Simulation summary

ZrSi2 (space group Cmcm) (C49 phase (c < a < b setting), uniaxial tension along [100], lateral stresses relaxed) was studied in r²SCAN (remark: past the first instability in r2SCAN), where its distance between the Si-Si neighbours that the load stretches most (at 10% tensile strain) equals 2.707 Å, its distance between the Si-Si neighbours that the load stretches most (at 12.5% tensile strain) equals 2.735 Å, its distance between the Si-Si neighbours that the load stretches most (at 15% tensile strain) equals 2.764 Å, its distance between the Si-Si neighbours that the load stretches most (at 17.5% tensile strain) equals 2.793 Å, its distance between the Si-Si neighbours that the load stretches most (at 20% tensile strain) equals 2.824 Å and its distance between the Si-Si neighbours that the load stretches most (at 22.5% tensile strain) equals 2.858 Å.